Simulation summary

According to r²SCAN, the (212) surface of Nb2OsB2 (P4/mnc) has a surface energy of 2.89 J/m2.
At the PBEsol line-up and work functions (HSE06 valence edge cancels) level, Ca/MgS(2 ML)/InP(110) shows a pinning slope S of 0.43.
According to RPBE, Pt3Ge/Re/Ru(0001) under +2% strain at 250 °C has a lowest exchange energy with the second layer of 1.03 eV and a CO adsorption energy of -0.862 eV.
At the HSE level, Sr3Sn4Te7 (R3) shows a theoretical least direct gap of 1.62 eV.
According to r²SCAN, BeCN2 (Pmc21) has a volume of 10.5 Å³/atom.
At the r²SCAN+rVV10 level, Na2ZrI6 (R-3) shows a net magnetic moment of 0.00 μB/atom.
According to our DFT code (PBEsol), MgO: MgO with 2 B, 1 C and 1 O added, and 2 Mg removed, in charge state +1, structure 6df9f4 has an energy from the start of -3.07 eV.
At the HSE (33% exact exchange) defect energies in mass action level, ZnTe with 10% CdTe, doped with 10^19.3 cm⁻³ Li, grown at 1000 °C with anion share 0.9 shows a supersaturation of -0.272 eV.
At the VASP (PBEsol with hybrid band edges) level, niobium-doped WS2 with a dopant concentration of 10^20.46 cm⁻³, grown at 1100 °C and anion share 0.92 shows a log10 of the holes per cm³ of 20.46 and a supersaturation of -0.0807 eV.
According to r²SCAN, ScSn2 (I41/amd) has a formation energy of -0.43 eV/atom.
According to r²SCAN+rVV10, the (110) facet of PbHfO4 (P-421m) has a surface energy of 1.32 J/m2.
According to HSE, TlSbF6 (R-3) has a theoretical least direct gap of 5.54 eV.